Calculated properties

crystal  system  theory  remark  standard Gibbs energy change at 25 °C [kJ/mol]
the aqueous conversion of [Fe(C6H5O7)(H2O)3]⁻ (octahedral, quintet, ligand bound by 1 alcohol OH and 2 carboxyl O, protonated at coordinated alcohol O) to [Fe(C6H5O7)(H2O)4]⁻ (octahedral, quintet, ligand bound by 2 carboxyl O, protonated at alcohol O)  balanced by liquid water; ligand, in any protonation state: citrate  r²SCAN-D4/SMD//B3LYP-D4 with no outer waters  not checked against measurements  35.3
the aqueous conversion of [Pb(HO2)(H2O2)(OH)] (distorted trigonal pyramidal, singlet, ligand bound by 1 O and 1 OH, protonated at O ×2 and coordinated O) to [Pb(HO2)2(H2O)] (trigonal pyramidal, singlet, ligand bound by 2 O, protonated at O ×2)  balanced by liquid water; ligand, in any protonation state: peroxide  ωB97M-V/SMD//B3LYP-D4 with no outer waters  not checked against measurements  -0.9
aqueous conversion of [Ru(C3H6NO2)(H2O)4]²⁺ (octahedral, doublet, ligand bound by 1 amine N and 1 carboxyl O) to [Ru(C3H7NO2)(OH)(H2O)4]²⁺ (octahedral, doublet, ligand bound by 1 carboxyl O, protonated at amine N)  balanced by liquid water; ligand, in any protonation state: β-alaninate  ωB97M-V/SMD//B3LYP-D4 with no outer waters  not checked against measurements  14.6
change from octahedral [VCl5(H2O)] (S = 0) to trigonal bipyramidal [VCl5] (S = 0) in aqueous medium  H₂O(l) used to balance the equation  r²SCAN-D4/SMD//B3LYP-D4 with no outer waters  not checked against measurements  21.7
the aqueous conversion of [In(SO3)(H2O)5]⁺ (pentagonal bipyramidal, singlet, ligand bound by 2 O) to [In(HSO3)(OH)(H2O)4]⁺ (octahedral, singlet, ligand bound by 1 O, protonated at O)  balanced by liquid water; ligand, in any protonation state: sulfite  r²SCAN-D4/SMD//B3LYP-D4 with no outer waters  not checked against measurements  12.9
aqueous conversion of [FeF(OH)(H2O)4]⁺ (octahedral, sextet) to [FeF(OH)(H2O)3]⁺ (trigonal bipyramidal, sextet)  H₂O(l) used to balance the equation  r²SCAN-D4/SMD//B3LYP-D4 with no outer waters  not checked against measurements  20.4
aqueous conversion of [Fe(H2P2O7)(H2O)4]⁺ (octahedral, sextet, ligand bound by 2 phosphoryl O, protonated at phosphoryl O ×2) to [Fe(H2P2O7)(H2O)5]⁺ (octahedral, sextet, ligand bound by 1 phosphoryl O, protonated at phosphoryl O ×2)  balanced by liquid water; ligand, in any protonation state: pyrophosphate  LC-ωPBE-D3(BJ)/SMD//B3LYP-D4 with no outer waters  not checked against measurements  11.7
the aqueous conversion of [TeCl5]⁻ (distorted square pyramidal, singlet) to [TeCl5(H2O)]⁻ (octahedral, singlet)  balanced by liquid water  PBE0-D3(BJ)/SMD//B3LYP-D4 with no outer waters  not checked against measurements  8.0
the aqueous conversion of [Fe(HP2O7)(OH)(H2O)3]⁻ (octahedral, sextet, ligand bound by 2 phosphoryl O, protonated at phosphoryl O) to [Fe(P2O7)(H2O)4]⁻ (octahedral, sextet, ligand bound by 2 phosphoryl O)  balanced by liquid water; ligand, in any protonation state: pyrophosphate  ωB97M-V/SMD//B3LYP-D4 with no outer waters  not checked against measurements  6.7
aqueous conversion of [Cu(C3H2O4)(H2O)2]⁻ (T-shaped, singlet, ligand bound by 1 carboxyl O) to [Cu(C3H2O4)(H2O)]⁻ (T-shaped, singlet, ligand bound by 2 carboxyl O)  balanced by liquid water; ligand, in any protonation state: malonate  ωB97M-V/SMD//B3LYP-D4 with no outer waters  not checked against measurements  -11.7
aqueous conversion of [YF5(H2O)]²⁻ (octahedral, singlet) to [YF5(H2O)2]²⁻ (pentagonal bipyramidal, singlet)  H₂O(l) used to balance the equation  ωB97M-V/SMD//B3LYP-D4 with no outer waters  not checked against measurements  16.0
aqueous conversion of [FeCl2(H2O)4] (octahedral, quintet) to [FeCl2(H2O)3] (trigonal bipyramidal, quintet)  H₂O(l) used to balance the equation  LC-ωPBE-D3(BJ)/SMD//B3LYP-D4 with no outer waters  not checked against measurements  -14.9
the aqueous conversion of [Fe(C2H2N3)(H2O)5]⁺ (octahedral, quintet, ligand bound by 1 ring N) to [Fe(C2H3N3)(OH)(H2O)3]⁺ (trigonal bipyramidal, quintet, ligand bound by 1 ring N, protonated at ring N)  balanced by liquid water; ligand, in any protonation state: 1,2,4-triazole  LC-ωPBE-D3(BJ)/SMD//B3LYP-D4 with no outer waters  not checked against measurements  5.5
aqueous conversion of [Sb(C3H2O4)(OH)(H2O)2] (square pyramidal, singlet, ligand bound by 2 carboxyl O) to [Sb(C3H2O4)(OH)(H2O)] (seesaw, singlet, ligand bound by 2 carboxyl O)  balanced by liquid water; ligand, in any protonation state: malonate  ωB97M-V/SMD//B3LYP-D4 with 12 explicit outer waters and a learned potential's vibrations  not checked against measurements; unsure by about 10 kJ/mol  0.0
aqueous conversion of [Cu(C3H4N2)(H2O)4]²⁺ (square pyramidal, doublet, ligand bound by 1 ring N, protonated at ring N) to [Cu(C3H4N2)(H2O)5]²⁺ (octahedral, doublet, ligand bound by 1 ring N, protonated at ring N)  balanced by liquid water; ligand, in any protonation state: imidazole  PBE0-D3(BJ)/SMD//B3LYP-D4 with no outer waters  not checked against measurements  2.5
aqueous conversion of [Hf(C3H2O4)(OH)2(H2O)3] (distorted pentagonal bipyramidal, singlet, ligand bound by 2 carboxyl O) to [Hf(C3H3O4)(OH)3(H2O)2] (octahedral, singlet, ligand bound by 1 carboxyl O, protonated at carboxyl O)  balanced by liquid water; ligand, in any protonation state: malonate  PBE0-D3(BJ)/SMD//B3LYP-D4 with no outer waters  not checked against measurements  8.7
aqueous conversion of [NbOF3(H2O)2] (distorted octahedral, singlet) to [NbOF3(H2O)] (square pyramidal, singlet)  H₂O(l) used to balance the equation  ωB97M-V/SMD//B3LYP-D4 with no outer waters  not checked against measurements  19.1
the aqueous conversion of [La(NH2OH)(H2O)7]³⁺ (dodecahedral, singlet, ligand bound by 1 O on N, protonated at amine N) to [La(NH2OH)(H2O)8]³⁺ (capped square antiprismatic, singlet, ligand bound by 1 O on NH, protonated at coordinated O on N)  balanced by liquid water; ligand, in any protonation state: hydroxylamine  r²SCAN-D4/SMD//B3LYP-D4 with no outer waters  not checked against measurements  -0.4
aqueous conversion of [Cu(NO3)(H2O)5]⁺ (octahedral, doublet, ligand bound by 1 O) to [Cu(NO3)(H2O)3]⁺ (square pyramidal, doublet, ligand bound by 2 O)  balanced by liquid water; ligand, in any protonation state: nitrate  r²SCAN-D4/SMD//B3LYP-D4 with no outer waters  not checked against measurements  6.3
the aqueous conversion of [AsO2(HO2)(OH)]⁻ (tetrahedral, singlet, ligand bound by 1 O, protonated at O) to [AsO(HO2)(OH)3]⁻ (trigonal bipyramidal, singlet, ligand bound by 1 O, protonated at O)  balanced by liquid water; ligand, in any protonation state: peroxide  r²SCAN-D4/SMD//B3LYP-D4 with no outer waters  not checked against measurements  22.5
aqueous conversion of [FeCl3(H2O)3]⁻ (octahedral, quintet) to [FeCl3(H2O)2]⁻ (trigonal bipyramidal, quintet)  H₂O(l) used to balance the equation  ωB97M-V/SMD//B3LYP-D4 with 12 explicit outer waters and a learned potential's vibrations  not checked against measurements; unsure by about 10 kJ/mol  23.0
aqueous conversion of [Pd(C2H7NO)(H2O)2]²⁺ (square planar, singlet, ligand bound by 1 alcohol OH and 1 amine N, protonated at coordinated alcohol O) to [Pd(C2H7NO)(H2O)3]²⁺ (square planar, singlet, ligand bound by 1 amine N, protonated at alcohol O)  balanced by liquid water; ligand, in any protonation state: ethanolamine  ωB97M-V/SMD//B3LYP-D4 with no outer waters  not checked against measurements  11.4
aqueous conversion of [Pb(C5H7O2)(H2O)3]⁺ (roughly square pyramidal, singlet, ligand bound by 2 carbonyl O) to [Pb(C5H7O2)]⁺ (bent, singlet, ligand bound by 2 carbonyl O)  balanced by liquid water; ligand, in any protonation state: acetylacetonate  PBE0-D3(BJ)/SMD//B3LYP-D4 with no outer waters  not checked against measurements  5.2
aqueous conversion of [YF4(H2O)3]⁻ (distorted capped trigonal prismatic, singlet) to [YF4(H2O)]⁻ (trigonal bipyramidal, singlet)  H₂O(l) used to balance the equation  PBE0-D3(BJ)/SMD//B3LYP-D4 with no outer waters  not checked against measurements  -16.4